Calculated properties

formula & space group & system & theory & remark & lattice strain Δd/d$_{0}$ of the (001) planes [%] \\
\hline
ScAlN2 & I41/amd & +0.8% biaxial strain in the (001) plane & PBEsol & - & -0.468 \\
Sc6HgAlC2 & P4/mmm & -0.75% biaxial strain in the (001) plane & PBEsol & - & 0.371 \\
PdCo$_{4}$Fe$_{5}$ & No. 123 & under biaxial strain of +1% in the (001) plane & PBEsol & - & -1.284 \\
tetragonal SRO & No. 140 & under biaxial strain of +0.5% in the (001) plane & PBEsol & - & -0.417 \\
tetragonal Nb$_{4}$N$_{3}$ & - & under biaxial strain of +1% in the (001) plane & PBEsol & - & -0.439 \\
alpha-tellurium dioxide & - & under biaxial strain of +0.8% in the (001) plane & PBE & - & -0.231 \\
BaCaNb2O6 & P4/mmm & -4.5% biaxial strain in the (001) plane & PBEsol & - & 2.726 \\
ordered Rb$_{0.5}$K$_{0.5}$Br$_{0.5}$I$_{0.5}$ & No. 123 & under biaxial strain of +3.6% in the (001) plane & PBE & - & -1.095 \\
In2Fe2CSe & P4mm & +0.8% biaxial strain in the (001) plane & PBEsol & - & -0.898 \\
beta-tin silicon & No. 141 & under biaxial strain of +2% in the (001) plane & PBEsol & - & -1.720 \\
Pb3SnTi2O9 & P4mm & -1.5% biaxial strain in the (001) plane & PBEsol & - & 5.155 \\
ordered Ga$_{0.5}$Al$_{0.5}$P & No. 115 & under biaxial strain of +0.5% in the (001) plane & PBE & - & -0.456 \\
NbVSr$_{2}$O$_{6}$ & No. 123 & under biaxial strain of -0.75% in the (001) plane & PBE & - & 0.447 \\
LaMg$_{7}$ & No. 123 & under biaxial strain of +1% in the (001) plane & PBEsol & - & -1.135 \\
CrHf$_{3}$C$_{2}$N$_{2}$ & No. 99 & under biaxial strain of +1% in the (001) plane & PBE & - & -0.360 \\
GaCu$_{2}$Ag$_{3}$Ni$_{2}$ & No. 47 & under biaxial strain of -3% in the (001) plane & PBE & doubtful & 4.386 \\